Simulation summary

B2GP-PLYP-D3(BJ)//ωB97X-D3(BJ) gives gaseous BMeBr2 (name: dibromo(methyl)borane) (remark: not checked against measurements) an adiabatic electron affinity of 0.33 eV and an anion vertical detachment energy of 1.39 eV.
CCSD(T)//ωB97X-D3(BJ) predicts that gaseous OsMe (name: methylosmium) (remark: not checked against measurements; a ground state's spin is unsure) has an adiabatic electron affinity of 1.11 eV and an anion vertical detachment energy of 1.15 eV.